Simulation summary

ordered Sc0.75Al0.25N (P2_1/m, #11), -3.6% biaxial strain in the (001) plane by r2SCAN -> strain energy Es 50.55 meV/atom, mean biaxial stress (tension positive) -21.95 GPa
RuCoPdNi (Pmmm), on the lattice of FeCoPdNi by PBE (remark: doubtful) -> total magnetic moment per atom 0.88 Bohr magnetons per atom